DFT results

C3Ge2Si3Sn2 [Cm], neutral Si vacancy (site 3 of 3), vs. pure elements, 30 atoms/cell by PBE (remark: doubtful: it includes the strain energy of another functional's geometry) → defect formation enthalpy ΔH_f -0.48 eV
Ga2NbO8Sb [Cm], neutral Ga vacancy (site 2 of 2), vs. pure elements, 36 atoms/cell by r²SCAN (remark: doubtful: it includes the strain energy of another functional's geometry) → defect formation enthalpy ΔH_f 9.76 eV
Ti3Al5 [Pmmm], neutral Ti-on-Al antisite (site 1 of 4), 32-atom cell, Ti-rich by PBE (remark: doubtful: it includes the strain energy of another functional's geometry) → defect formation enthalpy ΔH_f 0.15 eV
AlBN2 [R3m], neutral N vacancy (next to 1 Al and 3 B), vs. pure elements, 28 atoms/cell by MACE-MPA-0 (machine-learned potential) → defect formation enthalpy ΔH_f 3.74 eV
SrBr2 [Pnma], neutral Sr interstitial, 24-atom cell, Br-rich by RPBE (remark: doubtful: it includes the strain energy of another functional's geometry) → defect formation enthalpy ΔH_f 9.38 eV
S2Se2TaW [P3m1], neutral W-on-Se antisite defect (next to 3 W), vs. pure elements, 24 atoms/cell by r2SCAN+rVV10 → defect formation enthalpy ΔH_f 5.59 eV
ordered Ta0.75Nb0.25C [I4/mmm], neutral C vacancy (next to 1 Nb and 5 Ta), vs. pure elements, 32 atoms/cell by PBEsol (remark: doubtful) → defect formation enthalpy ΔH_f 0.66 eV
As5O9Rb3 [P31m], neutral O vacancy (2-fold site), vs. pure elements, 34 atoms/cell by PBEsol → defect formation enthalpy ΔH_f 3.49 eV
In5AlAs6 (indium aluminum arsenide) [Cm], neutral As-on-In antisite defect (site 1 of 5), vs. pure elements, 36 atoms/cell by PET-OMAD-S+D3(BJ) (machine-learned potential) → defect formation enthalpy ΔH_f 1.54 eV
ordered Sc0.5In0.25Al0.25N [P3m1], neutral Sc-on-Al antisite defect, vs. pure elements, 32 atoms/cell by PET-OMat-S (machine-learned potential) → defect formation enthalpy ΔH_f -1.28 eV
Ba2BiTaO6 (barium bismuth tantalum oxide) [I4/m], neutral O vacancy (5-fold site), vs. pure elements, 30 atoms/cell by SevenNet-0 (machine-learned potential) → defect formation enthalpy ΔH_f 4.98 eV
ordered MoS1.5Se0.5 [Pmm2], neutral interstitial Se, vs. pure elements, 24 atoms/cell by r2SCAN+D3(BJ) → defect formation enthalpy ΔH_f 2.92 eV
CsCl-type LiHg [Pm-3m], neutral Hg vacancy, 32-atom cell, Hg-rich by r²SCAN (remark: doubtful: it includes the strain energy of another functional's geometry) → defect formation enthalpy ΔH_f 0.85 eV
wolframite-type ScTaO4 [P2/c], neutral O vacancy (next to 2 Sc and 1 Ta), 24-atom cell, from the pure elements by MACE-MPA-0 (machine-learned potential) → defect formation enthalpy ΔH_f 6.47 eV
CNNb2 [R-3m], neutral Nb vacancy, vs. pure elements, 28 atoms/cell by PBE (remark: doubtful: it includes the strain energy of another functional's geometry) → defect formation enthalpy ΔH_f 2.19 eV
CdZrN2 (cadmium zirconium nitride) [R-3m], neutral Cd vacancy, vs. pure elements, 28 atoms/cell by MACE-MPA-0 (machine-learned potential) → defect formation enthalpy ΔH_f 0.79 eV
graphite (C) [P63/mmc], neutral single vacancy (site 2 of 2), vs. pure elements, 36 atoms/cell by PET-OMat-S (machine-learned potential) (remark: doubtful: it includes the strain energy of another functional's geometry) → defect formation enthalpy ΔH_f 7.44 eV
CNTi2 [R-3m], neutral Ti vacancy (next to 3 C and 3 N), vs. pure elements, 32 atoms/cell by PBEsol → defect formation enthalpy ΔH_f 6.33 eV
MgScGaO4 (magnesium scandium gallium oxide) [R3m], neutral O vacancy (next to 1 Ga and 3 Sc), vs. pure elements, 28 atoms/cell by SevenNet-0 (machine-learned potential) → defect formation enthalpy ΔH_f 5.21 eV
CuIn5O8 (copper indium oxide) [F-43m], neutral O vacancy (next to 4 In), vs. pure elements, 28 atoms/cell by MACE-MPA-0 (machine-learned potential) → defect formation enthalpy ΔH_f 3.90 eV
ordered Cd0.2Zn0.8S0.8Se0.2 [Imm2], neutral Zn vacancy (site 2 of 4), vs. pure elements, 30 atoms/cell by MACE-MPA-0 (machine-learned potential) → defect formation enthalpy ΔH_f 3.43 eV
ordered W0.5Mo0.5Te2 [P-3m1], neutral Te vacancy (site 3 of 4), vs. pure elements, 36 atoms/cell by LDA (remark: doubtful: it includes the strain energy of another functional's geometry) → defect formation enthalpy ΔH_f 3.27 eV
WGeSi [Cmcm], neutral Ge-on-Si antisite, 36-atom cell, from the pure elements by PBEsol → defect formation enthalpy ΔH_f 0.62 eV
MgI2 (magnesium iodide), neutral Mg vacancy in a sheet, 36-atom cell, I-rich growth conditions by r²SCAN (remark: doubtful: it includes the strain energy of another functional's geometry) → defect formation enthalpy ΔH_f 1.33 eV